Task: estimate the HSE06 result for Mg on Si's site in 3C-SiC (F-43m) (3C polytype, charge -1, spin 1/2, about C3v symmetry, nucleus: C with 4 Si at 1.88 to 1.89 Å, 2.89 Å from the atom with the most spin, mean of 3 alike).
Answer: carbon-13 contact hyperfine coupling 13.9 MHz, axial component b of the carbon-13 hyperfine tensor (A∥ = a + 2b) 5.71 MHz, Voronoi spin population of the atom 0.051 electrons, net s-electron spin within the atom's projector augmented-wave sphere 0.003 electrons and atomic p spin population ρp (PAW sphere) 0.030 electrons